- orthorhombic Sn$_3$Mg$_5$ [No. 65]: r2SCAN elastic stiffness constant C$_{44}$ 2.8 GPa, elastic stiffness constant C$_{55}$ 23.8 GPa, elastic stiffness constant C$_{66}$ 9.0 GPa
- orthorhombic GaNiCoSc$_2$ [No. 44]: r2SCAN elastic stiffness constant C$_{44}$ 22.4 GPa, elastic stiffness constant C$_{55}$ 69.3 GPa, elastic stiffness constant C$_{66}$ 47.3 GPa
- orthorhombic In$_3$Pt$_3$Sr [No. 59]: r2SCAN elastic stiffness constant C$_{11}$ 143 GPa, elastic stiffness constant C$_{12}$ 97.3 GPa, elastic stiffness constant C$_{13}$ 89.8 GPa, elastic stiffness constant C$_{22}$ 120 GPa, elastic stiffness constant C$_{23}$ 79.3 GPa, elastic stiffness constant C$_{33}$ 140 GPa
- orthorhombic Ga$_4$Cu [No. 65]: r2SCAN elastic stiffness constant C$_{44}$ 1.4 GPa, elastic stiffness constant C$_{55}$ 34.8 GPa, elastic stiffness constant C$_{66}$ 22.5 GPa
- orthorhombic CdCa$_2$Sb$_2$ [No. 62]: r²SCAN+rVV10 elastic stiffness constant C$_{11}$ 42.0 GPa, elastic stiffness constant C$_{12}$ 25.2 GPa, elastic stiffness constant C$_{13}$ 16.6 GPa, elastic stiffness constant C$_{22}$ 99.7 GPa, elastic stiffness constant C$_{23}$ 35.1 GPa, elastic stiffness constant C$_{33}$ 77.7 GPa
- CaNi2Zn5 [Immm]: r2SCAN elastic stiffness constant C$_{44}$ 17.8 GPa, elastic stiffness constant C$_{55}$ 30.9 GPa, elastic stiffness constant C$_{66}$ 40.0 GPa
- tetragonal CuPdBaSb$_2$ [No. 129]: r2SCAN elastic stiffness constant C$_{11}$ 103 GPa, elastic stiffness constant C$_{12}$ 49.2 GPa, elastic stiffness constant C$_{13}$ 54.3 GPa, elastic stiffness constant C$_{33}$ 106 GPa, elastic stiffness constant C$_{44}$ 32.1 GPa, elastic stiffness constant C$_{66}$ 29.3 GPa
- orthorhombic ZrMgO$_3$ [No. 62]: r2SCAN elastic stiffness constant C$_{44}$ 94.0 GPa, elastic stiffness constant C$_{55}$ 90.7 GPa, elastic stiffness constant C$_{66}$ 73.0 GPa
- monoclinic Sn$_2$Co$_2$Sc$_2$C [No. 12]: r2SCAN elastic stiffness constant C$_{46}$ -1.5 GPa
- orthorhombic AuCsTe [No. 51]: r²SCAN+rVV10 elastic stiffness constant C$_{11}$ 21.5 GPa, elastic stiffness constant C$_{12}$ 12.2 GPa, elastic stiffness constant C$_{13}$ 15.8 GPa, elastic stiffness constant C$_{22}$ 25.3 GPa, elastic stiffness constant C$_{23}$ 11.9 GPa, elastic stiffness constant C$_{33}$ 25.4 GPa
- tetragonal Sr$_7$Sb$_3$O$_2$ [No. 139]: r²SCAN+rVV10 elastic stiffness constant C$_{11}$ 87.7 GPa, elastic stiffness constant C$_{12}$ 29.3 GPa, elastic stiffness constant C$_{13}$ 33.7 GPa, elastic stiffness constant C$_{33}$ 59.6 GPa, elastic stiffness constant C$_{44}$ 28.8 GPa, elastic stiffness constant C$_{66}$ 35.2 GPa
- orthorhombic Ga$_3$IrHf$_4$ [No. 25]: r2SCAN elastic stiffness constant C$_{44}$ 75.9 GPa, elastic stiffness constant C$_{55}$ 69.1 GPa, elastic stiffness constant C$_{66}$ 134 GPa
- monoclinic BaS$_2$ [No. 15]: r²SCAN+rVV10 elastic stiffness constant C$_{46}$ 3.8 GPa
- tetragonal Cu$_3$Pt$_4$Rh [No. 139]: r2SCAN elastic stiffness constant C$_{11}$ 310 GPa, elastic stiffness constant C$_{12}$ 217 GPa, elastic stiffness constant C$_{13}$ 184 GPa, elastic stiffness constant C$_{33}$ 288 GPa, elastic stiffness constant C$_{44}$ 98.9 GPa, elastic stiffness constant C$_{66}$ 126 GPa
- BaSr3Co4O12 [P1]: r²SCAN+U elastic stiffness constant C$_{11}$ 244 GPa, elastic stiffness constant C$_{12}$ 21.5 GPa, elastic stiffness constant C$_{13}$ 40.7 GPa, elastic stiffness constant C$_{22}$ 157 GPa, elastic stiffness constant C$_{23}$ 58.5 GPa, elastic stiffness constant C$_{33}$ 157 GPa
- Ag2GaSbTe4 [Fmm2]: r²SCAN+rVV10 elastic stiffness constant C$_{44}$ 10.4 GPa, elastic stiffness constant C$_{66}$ 10.3 GPa
- La2Ir4PtGe3 [P-4m2]: r2SCAN elastic stiffness constant C$_{11}$ 218 GPa, elastic stiffness constant C$_{12}$ 120 GPa, elastic stiffness constant C$_{13}$ 150 GPa, elastic stiffness constant C$_{33}$ 235 GPa, elastic stiffness constant C$_{44}$ 39.4 GPa, elastic stiffness constant C$_{66}$ 61.3 GPa
- orthorhombic Cu$_5$Pt$_6$Fe [No. 71]: r2SCAN elastic stiffness constant C$_{44}$ 100 GPa, elastic stiffness constant C$_{55}$ 106 GPa, elastic stiffness constant C$_{66}$ 100 GPa
- cubic Cr$_2$Cu$_3$CaSb$_2$O$_{12}$ [No. 201]: r²SCAN+U elastic stiffness constant C$_{11}$ 391 GPa, elastic stiffness constant C$_{12}$ 120 GPa, elastic stiffness constant C$_{44}$ 98.8 GPa
- dolomite-type CaCoC$_2$O$_6$: r²SCAN+U elastic stiffness constant C$_{15}$ -13.2 GPa
- hexagonal AuCuIrMg$_3$Y$_3$ [No. 174]: r2SCAN elastic stiffness constant C$_{11}$ 100 GPa, elastic stiffness constant C$_{12}$ 52.6 GPa, elastic stiffness constant C$_{13}$ 68.0 GPa, elastic stiffness constant C$_{33}$ 100 GPa, elastic stiffness constant C$_{44}$ 33.6 GPa
- tetragonal InZn$_2$Sc$_2$ [No. 127]: r2SCAN elastic stiffness constant C$_{11}$ 145 GPa, elastic stiffness constant C$_{12}$ 36.2 GPa, elastic stiffness constant C$_{13}$ 73.8 GPa, elastic stiffness constant C$_{33}$ 77.6 GPa, elastic stiffness constant C$_{44}$ 78.2 GPa, elastic stiffness constant C$_{66}$ 59.8 GPa
- hexagonal InIrSm [No. 189]: r2SCAN elastic stiffness constant C$_{11}$ 161 GPa, elastic stiffness constant C$_{12}$ 93.4 GPa, elastic stiffness constant C$_{13}$ 95.2 GPa, elastic stiffness constant C$_{33}$ 148 GPa, elastic stiffness constant C$_{44}$ 48.0 GPa
- orthorhombic PtPd$_3$Fe$_2$ [No. 63]: r2SCAN (remark: elastically unstable) elastic stiffness constant C$_{44}$ -7.5 GPa, elastic stiffness constant C$_{55}$ 72.5 GPa, elastic stiffness constant C$_{66}$ 74.9 GPa
- monoclinic NaFe$_3$S$_2$O$_{14}$H$_6$ [No. 5]: r²SCAN+U elastic stiffness constant C$_{11}$ 79.7 GPa, elastic stiffness constant C$_{12}$ 33.0 GPa, elastic stiffness constant C$_{13}$ 33.2 GPa, elastic stiffness constant C$_{22}$ 146 GPa, elastic stiffness constant C$_{23}$ 42.5 GPa, elastic stiffness constant C$_{33}$ 134 GPa
- triclinic C$_{22}$H$_{24}$N$_6$O$_{12}$Zn$_2$ [No. 2]: r²SCAN+rVV10 elastic stiffness constant C$_{24}$ -5.1 GPa, elastic stiffness constant C$_{25}$ 3.0 GPa, elastic stiffness constant C$_{26}$ -19.8 GPa, elastic stiffness constant C$_{34}$ -7.7 GPa, elastic stiffness constant C$_{35}$ 2.0 GPa, elastic stiffness constant C$_{36}$ -9.0 GPa
- hexagonal Rh$_6$HfGe$_4$ [No. 187]: r2SCAN elastic stiffness constant C$_{11}$ 298 GPa, elastic stiffness constant C$_{12}$ 145 GPa, elastic stiffness constant C$_{13}$ 181 GPa, elastic stiffness constant C$_{33}$ 277 GPa, elastic stiffness constant C$_{44}$ 87.2 GPa
- orthorhombic PtSrBa$_2$ [No. 65]: r²SCAN+rVV10 (remark: elastically unstable) elastic stiffness constant C$_{11}$ 40.5 GPa, elastic stiffness constant C$_{12}$ 8.6 GPa, elastic stiffness constant C$_{13}$ 5.3 GPa, elastic stiffness constant C$_{22}$ 14.5 GPa, elastic stiffness constant C$_{23}$ 3.7 GPa, elastic stiffness constant C$_{33}$ 32.8 GPa
- orthorhombic AlCu$_4$Y [No. 65]: r2SCAN elastic stiffness constant C$_{11}$ 178 GPa, elastic stiffness constant C$_{12}$ 78.8 GPa, elastic stiffness constant C$_{13}$ 87.6 GPa, elastic stiffness constant C$_{22}$ 193 GPa, elastic stiffness constant C$_{23}$ 76.3 GPa, elastic stiffness constant C$_{33}$ 209 GPa
- YRu4P12 [Im-3]: r2SCAN elastic stiffness constant C$_{11}$ 312 GPa, elastic stiffness constant C$_{12}$ 107 GPa, elastic stiffness constant C$_{44}$ 109 GPa
- monoclinic Sn$_2$NiLa$_8$ [No. 12]: r2SCAN elastic stiffness constant C$_{44}$ 15.3 GPa, elastic stiffness constant C$_{55}$ 18.1 GPa, elastic stiffness constant C$_{66}$ 18.9 GPa, elastic stiffness constant C$_{15}$ -4.7 GPa, elastic stiffness constant C$_{25}$ 0.6 GPa, elastic stiffness constant C$_{35}$ -6.7 GPa
- rhombohedral SnIr$_2$RuSc$_4$ [No. 166]: r2SCAN elastic stiffness constant C$_{11}$ 225 GPa, elastic stiffness constant C$_{12}$ 115 GPa, elastic stiffness constant C$_{13}$ 90.3 GPa, elastic stiffness constant C$_{33}$ 213 GPa, elastic stiffness constant C$_{44}$ 60.4 GPa, elastic stiffness constant C$_{14}$ -18.6 GPa